DFT results

LAK gives KNaBr3 (R-3c) (remark: doubtful: it includes the strain energy of another functional's geometry) an energy of formation of -1.46 eV per atom.
r2SCAN meta-GGA predicts that VMo3N4 (P-3m1) (+1% biaxial strain in the (0001) plane) has a lattice constant a of 2.863 Å, a lattice constant c of 11.09 Å, a density of 8.325 g/cm³, a mean distance to the nearest neighbour of 2.142 Å, a shortest distance from V to its first shell of neighbours of 2.112 Å and a longest distance from V to its first shell of neighbours of 2.112 Å.
PET-OMAD-S (machine-learned potential) gives Zn2SSe (P3m1) (remark: without LO-TO splitting) a top optical phonon of 300 cm⁻¹.
HSE03 predicts that Mg3Zn5O8 (P3m1) (P3m1 order with 12% unlike pairs) (remark: doubtful: it includes the strain energy of another functional's geometry) has an energy relative to the P3m1 order with 25% unlike pairs of 1.492 meV/atom.